compound & case & method & remark & result \\
\hline
gas-phase dissociation ZrCpBr⁻ → ZrCp + Br⁻ & - & ωB97M-V//ωB97X-D3(BJ) & not checked against measurements; a ground state's spin is unsure & dissociation energy at 0 K 2.44 eV \\
nitrogen-on-oxygen substitutional defect in amorphous indium-gallium-zinc oxide (In:Ga:Zn molar ratio of 2:3:1) & O site originally coordinated by two Ga at 1.86 and 2.06 Å and two In at 2.20 and 2.23 Å & r²SCAN & a learned potential made the glass; not checked against measurements, and a related check on crystals missed; a single hole may be bound too weakly; one site in one model & effective correlation energy U -0.37 eV \\